Simulation summary

When the neutral complex [Cu(NH$_2$OH)(OH)] in water (linear, singlet, ligand bound by 1 amine N, protonated at O on N; ligand, in any protonation state: hydroxylamine) is calculated with B3LYP-D4/C-PCM with no outer waters, the highest harmonic wavenumber is 3797 cm-1.

We ran B3LYP-D4/C-PCM on the second reaction intermediate for cleavage of the Si–N bond in Si(NH$_2$)$_2$F-NHSiH$_3$ (silicon nitride cluster model) by HF$_2$⁻ in aqueous solution (1 further explicit water, etchant at 1 mol/L, associative path; at this point: adduct) and found that its Si-N distance (bond to the leaving group) is 1.729 Å.

We ran DFT-r2SCAN on a Zn atom (bonded to 4 O; 3.38 Å from the defect) at an O vacancy holding one H (charge +1; as H on metal; the missing O was bonded to 1 In, 1 Ga and 2 Zn; nearest metals Ga at 1.9 Å, Zn at 2.0 Å, In at 2.1 Å, Zn at 2.6 Å and Ga at 3.5 Å) in amorphous InGaZnO4 (cooled at 270 K/ps) (remark: such values missed their lab check; a learned potential made the glass) and found that its quadrupole coupling C_Q of ⁶⁷Zn is 37.3 MHz and its field-gradient asymmetry η is 0.84.

When an N atom (bonded to 2 C and Si) of intact adsorbed SiH(NMe2)3 on bare CoSi2(111), ending in a Si-Co-Si trilayer (coverage 0.91 per nm²) is calculated with RPBE ΔSCF on r2SCAN+rVV10 geometries (remark: not checked against measurements; at best metastable, as a reacted form is lower; the hole is probably overscreened in this small cell; a charge-transfer final state, so the main line may lie higher), the core-level N 1s binding-energy shift (relative to N bonded to 2 C and Si in gaseous SiH(NMe2)3, after adding the adsorbate-free surface's work function) is 1.44 eV.

When the reaction RuO4 → RuO3* + O* at a full inhibitor layer of methanesulfonic acid (bound by MeSO3H → CH3SO3* + ½ H2; 5.7 per nm²), less one molecule per cell, on clean Ru(0001) surface (supercell area of 1.57 nm²) is calculated with optB88-vdW//r2SCAN+rVV10 (remark: not checked against measurements; from a constrained structure, not a true saddle; the inhibitors move aside, over an unknown barrier), the transition-state energy (relative to the separated reactants) is -2.12 eV and the shift of the transition-state energy by the inhibitor (inhibited less uninhibited surface, each at its best site) is 2.45 eV.

When gaseous CoF2 is calculated with ωB97M-V//PBE0-D3(BJ), the ground-state spin multiplicity is 4.

We ran HSE06 on r2SCAN geometries on an O atom (neighbours Ga at 1.88 Å (which has 3 O), Ga at 1.96 Å (4 O), In at 2.24 Å (6 O), In at 2.43 Å (6 O); 2.19 Å from the defect) at an O vacancy holding one H (charge +1; as H on metal; the missing O was bonded to 2 Ga and 1 Zn; nearest metals Ga at 1.7 Å, Zn at 1.9 Å, Ga at 2.1 Å, Ga at 2.9 Å and In at 3.5 Å) in amorphous In-Ga-Zn-O (In:Ga:Zn = 1:3:2) (remark: such values missed their lab check; a learned potential made the glass) and found that its quadrupole coupling C_Q of ¹⁷O is 2.20 MHz and its field-gradient asymmetry η is 0.22.

We ran DFT-HSE06 on a vacancy of O in alpha-Al2O3 (space group R-3c) (charge +1, spin 1/2, about C2 symmetry, nucleus: O with 4 Al at 1.87 to 1.96 Å, 3.25 Å from the atom with the most spin, mean of 2 alike) and found that its isotropic ¹⁷O hyperfine coupling a is -24.0 MHz, its axial ¹⁷O hyperfine coupling b (A∥ = a + 2b) is -4.61 MHz, its quadrupole coupling eQVzz/h of ¹⁷O is 2.66 MHz, its field-gradient asymmetry η is 0.36, its net spin on the atom (in its Voronoi cell) is 0.038 electrons and its net s spin on the atom (in its PAW sphere) is 0.003 electrons.

When the gas-phase dissociative electron attachment e⁻ + GeH3Me → GeH2Me⁻ + H is calculated with r2SCAN-D4//ωB97X-D3(BJ) (remark: not checked against measurements), the thermochemical threshold energy at 0 K is 2.14 eV.

We ran harmonic transition-state theory on r2SCAN+rVV10//rev-vdW-DF2 on the reaction Zn(hfac)* → Zn* + hfac* on Rh(111) (hfac: hexafluoroacetylacetonate) (remark: the same calculation in rev-vdW-DF2 missed its lab check on barriers; the slab's lower magnetic state isn't used) and found that its log10 of the forward rate constant in s⁻¹ (200 °C) is 8.6, its log10 of the forward rate constant in s⁻¹ (300 °C) is 9.4, its log10 of the forward rate constant in s⁻¹ (400 °C) is 9.9 and its log10 of the backward rate constant in s⁻¹ (300 °C, per site at unit coverages) is 10.9.

When H at an interstitial site in monoclinic HfO$_2$ (total magnetic moment 1 μB for q = 0 and 0 μB for q = -1) is calculated with DFT-r2SCAN (remark: one charge is never the lowest (negative U); the host also self-traps holes; from an extrapolated curve; such barriers missed their lab check, and real ones can be far lower), the classical capture barrier from the configuration-coordinate curves (hole capture at charge -1) is 0.07 eV.

When the band of the rock of CH3 bonded to N (mixed with the antisymmetric deformation of CH3 bonded to N; the highest in wavenumber of 3 such; one mode per cell) at the reacting site after the step SiMe3(NMe2) → SiMe3* + NMe2* on bare Si(100), with buckled dimers (p(2×2)) (1.2 nm² cell) is calculated with DFT-PBEsol (remark: not checked against measurements; the product may have lower forms), the infrared intensity (per cell, field normal to the surface) is 5.5 km/mol.

When Ni on Si's site in 4H-SiC (space group P63mc) (4H polytype, charge +1, spin 1/2, on the hexagonal site of Si, about Cs symmetry, nucleus: Ni with 4 C at 1.92 to 1.94 Å, part of the defect and with the most spin) is calculated with r2SCAN on HSE06 geometries (remark: transition-metal guests' couplings missed their lab check; the orbital term is left out, and may be large), the axial ⁶¹Ni hyperfine coupling b (A∥ = a + 2b) is -40.9 MHz.

We ran DFT-HSE06 on a Mn substitutional on Si in β-Si$_3$N$_4$ (charge +1, spin 1, about Cs symmetry, nucleus: Si with 4 N at 1.72 to 1.78 Å, 3.02 Å from the atom with the most spin) and found that its net spin on the atom (in its Voronoi cell) is 0.006 electrons, its net s spin on the atom (in its PAW sphere) is 0.002 electrons and its net p spin on the atom (in its PAW sphere) is 0.004 electrons.

When the aqueous oxidation of the Si-Si bond of Si(SiH3)(NH2)(OH)-SiH3 (a cluster model of silicon with nitrogen) by peracetic acid (3 further explicit waters, etchant at 1 mol/L, multistep oxidation) is calculated with r2SCAN-D4/SMD//B3LYP-D4 (remark: this method missed its lab check), the Gibbs energy barrier at 25 °C (largest rise from the reactants or any minimum reached first) is 33.8 kJ/mol and the log10 of the Eyring rate per bond in s⁻¹ (25 °C, 1 mol/L of etchant) is 6.9.

When C$_2$H$_6$(ads) → 2 CH$_3$(ads) on CoSi(100) with Co/Si termination is calculated with rev-vdW-DF2 (remark: not checked against measurements), the reaction energy (each species adsorbed separately) is -0.02 eV.

We ran r2SCAN-D4//ωB97X-D3(BJ) on the gas-phase dissociation CF3C≡CF → CF3CC + F (parent molecule: tetrafluoropropyne) (remark: not checked against measurements) and found that its bond dissociation energy at 0 K is 5.62 eV.

When the reaction Ta(CH3O)5* + H* → Ta(CH3O)4* + CH3OH* on Al-terminated Al3Ta(110) is calculated with rev-vdW-DF2, the Ta-O distance in the transition state (breaking bond) is 3.76 Å, the O-H distance in the transition state (forming bond) is 1.35 Å, the magnitude of the transition state's imaginary frequency (rigid slab) is 1224 cm-1, the net Bader charge on the adsorbate in the transition state is -1.96 e and the zero-point correction to the forward barrier is -0.09 eV.

We ran RPBE on interstitial B at the (112)[1-10] symmetric tilt grain boundary in C11b MoSi2 (one solute atom per 0.82 nm²) (remark: not checked against measurements) and found that its segregation energy from an interstitial site in bulk MoSi2 (negative if bound) (most stable site) is -1.68 eV.

When CCHC* dissociation into CHC* and C* on Co(0001) is calculated with RPBE//rev-vdW-DF2 (remark: not checked against measurements), the reaction energy (each species adsorbed separately) is 0.26 eV.

When ReBe2 (space group P63/mmc) (r2SCAN structure) is calculated with LAK + Boltzmann transport with a constant mean free path (remark: not checked against measurements), the transverse orbital magnetoresistance Δρ/ρ (averaged over three axes, with field times mean free path at 100 T nm) is 1.2 %, the transverse orbital magnetoresistance Δρ/ρ (averaged over three axes, with field times mean free path at 1000 T nm) is 37 %, the longitudinal orbital magnetoresistance Δρ/ρ (averaged over three axes, with field times mean free path at 100 T nm) is 0.61 % and the longitudinal orbital magnetoresistance Δρ/ρ (averaged over three axes, with field times mean free path at 1000 T nm) is 14 %.

When a shorted capacitor of polar (Pca21) ZrO2 (111) between Ru(0001) electrodes (6 cation planes thick, hcp Ru strained to fit the film, abrupt single-domain model, polarization counted from cubic fluorite, planes counted from the interface that the polarization points away from) is calculated with r2SCAN+rVV10 (remark: not checked against measurements), the mean cation Bader charge in cation plane 1 is 2.58 e, the mean cation Bader charge in cation plane 2 is 2.68 e, the mean cation Bader charge in cation plane 3 is 2.68 e, the mean cation Bader charge in cation plane 4 is 2.68 e, the mean cation Bader charge in cation plane 5 is 2.68 e and the mean cation Bader charge in cation plane 6 is 2.52 e.

We ran PBEsol at r2SCAN's lattice on F on O's site next to interstitial H in HfSiO4 (space group I41/amd) (charge 0, C1 symmetry, local vibrational mode: the highest of 4, mainly a stretch of Si-H) and found that its harmonic wavenumber (96-site cell, one k-point) is 2213 cm-1.

We ran r2SCAN+rVV10//rev-vdW-DF2 on SiH$_4$* → SiH$_3$* + H* on Mo(111) (remark: the same calculation in rev-vdW-DF2 missed its lab check; it probably has a faster way to split; no saddle was found on the path) and found that its energy of the proposed path's top above the adsorbed reactant is 0.00 eV and its energy of the proposed path's top relative to the gas-phase reactant is -1.58 eV.